First-principles data

We ran r2SCAN+rVV10 on BuOH adsorbed on α-cristobalite SiO2(101) with 2.4 OSiMe3 and 2.4 OH per nm² (associative (non-dissociative) adsorption at 0.61 nm⁻²) (remark: one of several forms of this termination) and found that its minimum H-bond length, surface O-H···O (H···acceptor distance) is 1.68 angstrom and its largest change in C-O bond length on adsorption is 0.010 angstrom.